At the r²SCAN level, Ca₂Au₇Ga₂ (C2/m) shows an interband ε2 (0.5 eV) of 85, an interband ε2 (0.75 eV) of 71, an interband ε2 (1 eV) of 35, an interband ε2 (1.25 eV) of 23, an interband ε2 (1.5 eV) of 16 and an interband ε2 (2 eV) of 11.
According to r²SCAN, Fe₂Ga₉ (P2₁/c) has a formation energy of 0.00 eV per atom.